Simulation summary

| Formula | System | Functional | Remark | Result |
|---|---|---|---|---|
| SiO₂ (amorphous, 4.1 surface F per nm²) | C atom (in C4H12HfO4; bonded to 3 H and O; C-O 1.40 Å; one of 3 alike) of reacted Hf(OMe)4 (split into C3H9HfO3 (on O) and CH3O (on Si)), areal coverage of 0.69 per square nanometer | PBEsol ΔSCF on r2SCAN+rVV10 geometries | not checked against measurements; one small patch, and a learned potential made the glass; the surface is metastable, as it has a lower form; other products may be lower | C 1s XPS chemical shift from C bound to 3 H and one O in gas-phase hafnium(IV) methoxide -0.10 eV |
| clean Si(100)-p(2×2) surface with asymmetric dimers | C atom (in C2H6Pt; bonded to 3 H and Pt; one of 2 alike) of reacted Pt(MeCp)Me3 (split into C8H13Pt (on Si) and CH3 (on Si)), areal coverage of 0.85 per square nanometer | PBEsol ΔSCF on r2SCAN+rVV10 geometries | not checked against measurements; other products may be lower | core-level C 1s binding-energy shift (relative to C bonded to 3 H and Pt in gaseous Pt(MeCp)Me3) -0.64 eV |
| bare monoclinic HfO2(-111) | C atom (bonded to 3 H and C; 2.3 Å above the adsorbate-free surface's top heavy atom) of intact adsorbed AlEt3, coverage 0.76 per nm² | HSE06 ΔSCF on r2SCAN+rVV10 geometries | not checked against measurements | C 1s core-level shift (CLS) referenced to the C atom with 3 H and one C as neighbors in an isolated triethylaluminum (TEA) molecule -1.03 eV |
| am-Al₂O₃ with a surface OH concentration of 7.2 per nm² | C atom (bonded to 3 H and C; 0.8 Å above the adsorbate-free surface's top heavy atom) of intact adsorbed acetylacetone (enol), areal coverage of 0.90 per square nanometer | PBEsol ΔSCF on r2SCAN+rVV10 geometries | not checked against measurements; one small patch, and a learned potential made the glass; the surface is metastable, as it has a lower form | carbon 1s core-electron binding energy shift (ΔCEBE) relative to the C site bonded to 3 H and one C in gaseous H(acac), 1.50 Å from its non-hydrogen neighbor 0.01 eV |
| clean Ru(0001) | C atom (in CO; bonded to O, and to Ru of the surface) of reacted CoCp(CO)2 (split into C6H5CoO (on Ru) and CO (on Ru)), areal coverage of 0.99 per square nanometer | PBEsol ΔSCF on r2SCAN+rVV10 geometries | not checked against measurements; other products may be lower | ΔBE(C 1s) vs. C bonded to O and Co in CpCo(CO)2(g), adsorbate-free work function added -2.01 eV |
| clean Mo(110) | C atom (in C6H18HfN3; bonded to 3 H and N; C-N 1.45 Å) of the adsorbed product of the step Hf(NMe2)4 → Hf(NMe2)3* + NMe2*, areal coverage of 0.89 per square nanometer | RPBE ΔSCF on r2SCAN+rVV10 geometries | not checked against measurements; the product may have lower forms; the hole is probably overscreened in this small cell; a charge-transfer final state, so the main line may lie higher | C 1s core-electron binding energy shift (ΔCEBE) from C attached to 3 H and one N in an isolated Hf(NMe2)4 molecule after adding the work function of the surface without adsorbate -0.61 eV |